When Hᵢ in HP2-silicon disulfide is calculated with r²SCAN with HSE06 band edges, the (−/+) transition level above the valence band is 2.34 eV and the (−/+) transition level below the conduction band is 1.52 eV.

We ran r²SCAN with HSE06 band edges on Al_{Zn} in zinc metavanadate [Pbcn] (remark: further charges may be stable) and found that its number of singly occupied orbitals in the +1 charge state is 0.00 and its number of singly occupied orbitals in the 0 charge state is 1.

We ran r²SCAN with HSE06 band edges on v_{V} in gallium vanadate [Cmcm] (growth conditions giving the lowest defect formation energy) (remark: further charges may be stable) and found that its energy of formation for net charge +3 with the electron chemical potential at the VBM is 3.08 eV, its energy of formation for net charge +2 with the electron chemical potential at the VBM is 2.52 eV, its energy of formation for net charge +1 with the electron chemical potential at the VBM is 3.72 eV, its energy of formation for net charge 0 with the electron chemical potential at the VBM is 6.29 eV, its energy of formation for net charge -1 with the electron chemical potential at the VBM is 8.84 eV and its energy of formation for net charge -2 with the electron chemical potential at the VBM is 11.84 eV.

When the (10-10) surface of SrTa4O11 [P6322] (ending in 2 O over 2 O and 2 Ta) is calculated with DFT-r2SCAN, the displacement of surface oxygen atoms away from the middle of the slab is 0.28 Å.

When F_{O} in monoclinic lanthanum tantalate [P2₁/c] (Wyckoff position 4e (0.16, -0.01, 0.14), at the chemical potential limit most favorable to the defect) is calculated with r²SCAN with HSE06 band edges (remark: further charges may be stable), the energy of formation for net charge +1 with the electron chemical potential at the VBM is -3.72 eV and the energy of formation for net charge 0 with the electron chemical potential at the VBM is 1.09 eV.

When O_{Bi} in cubic antiperovskite Ca₃BiN is calculated with r²SCAN with HSE06 band edges, the (0/+) donor level above the valence band is 0.57 eV and the (0/+) donor level below the conduction band is 0.48 eV.

We ran r²SCAN+rVV10 with HSE06 band edges on N on Se's site in Tl2HfSe3 [P21/m] (site 2e at 0.69 0.25 0.01, in the growth that favours it most) and found that its defect formation energy E^f for a mid-gap Fermi level is 0.54 eV.

When the (103) surface of Sr3Se2S [Immm] (ending in Sr3Se2S over Sr3Se2S) is calculated with r²SCAN+rVV10, the isotropic surface stress f (tensile positive) is 0.8 N/m.

When the Cr1 F7 Pb2 (0 1 1) surface [P2₁/c] (outermost layer F, subsurface F, F, Cr, F, Pb and F) is calculated with r²SCAN+U, the surface energy per unit area is 0.4 J/m^2.

We ran r²SCAN+rVV10 with HSE06 band edges on F_{O} in O8 P2 W1 [C2/m] (4i, frac. coords. 0.01 0 0.76, growth conditions minimizing the defect's E_form) (remark: further charges may be stable; Its formation energy is below zero at every Fermi level, so either the crystal takes up this defect in bulk, or a competing phase that would limit it isn't listed) and found that its defect formation energy E^f for a mid-gap Fermi level is -0.84 eV.

When the O8 Pt3 Sr2 (202̄5) surface [R3̄m] (outermost layer Sr, subsurface 4 O, from the bulk band edges) is calculated with DFT-r2SCAN, the VBM depth below vacuum is 4.4 eV.

When Hᵢ in chalcostibite copper antimony disulfide is calculated with DFT-HSE06, the (−/+) transition level above the valence band is 0.96 eV and the (−/+) transition level below the conduction band is 0.66 eV.